Simulation summary

compound; symmetry; system; theory; remark; ⁹¹Zr Fermi contact term A_iso [MHz]
monoclinic ZrO2; P21/c; Cl on O's site next to a vacancy of O, charge 0, spin 1/2, on the O site with 3 Zr at a mean 2.09 Å and the O site with 3 Zr at a mean 2.09 Å, about C1 symmetry, nucleus: Zr with 7 O at 2.07 to 2.27 Å, 3.09 Å from the atom with the most spin; DFT-HSE06; "hardly checked against measurements for such a metal; much of the isotropic part may be the PAW potential's error; the isotropic part is numerically unsure by about 3 MHz; the orbital term is left out, and may be large; the isotropic part lacks core polarization"; 27.8
ZrSiO4; I41/amd; Al on Si's site next to Al on Si's site, charge -1, spin 1/2, about Cs symmetry, nucleus: Zr with 8 O at 2.11 to 2.34 Å, 2.34 Å from the atom with the most spin; PBEsol on HSE06 geometries; "this charge is never the stable one; the isotropic part is numerically unsure by about 3 MHz; the isotropic part lacks core polarization"; 4.17